| compound | symmetry | theory | result |
|---|---|---|---|
| monoclinic Rb2LaUSe4 | P2/m | r²SCAN+rVV10 | nearest neighbours (U–Se) 2.97 Å; nearest neighbours (La–Se) 3.02 Å; nearest neighbours (Rb–Se) 3.43 Å |
| monoclinic LaAu11Zn | C2/m | r²SCAN | nearest neighbours (Au–Zn) 2.63 Å; nearest neighbours (Au–Au) 2.76 Å; nearest neighbours (La–Au) 3.28 Å |
| monoclinic Ba5Al2Ge7 | C2/m | r²SCAN | nearest neighbours (Al–Ge) 2.47 Å; nearest neighbours (Ge–Ge) 2.58 Å; nearest neighbours (Ba–Ge) 3.38 Å |
| breithauptite (NiSb) | P63/mmc | r²SCAN | nearest neighbours (Ni–Ni) 2.56 Å; nearest neighbours (Ni–Sb) 2.61 Å |